DFT results

Q: What does r2SCAN molecular dynamics give for the recoil ejection of NH from the surface of (0001) surface of β-Si₃N₄ bearing 6.0 F and 6.0 NH per nm² (kick 25° from the outward normal at a random open azimuth to the group NH as a whole, which has 2 N-Si bonds to the surface and whose N lies 1.32 Å below the highest atom, 1.50 nm² cell at 0 K, one trajectory after a recoil of 11.47 eV)?
A: The greatest atomic displacement in the substrate at the instant the recoiling NH escapes is 0.48 angstrom.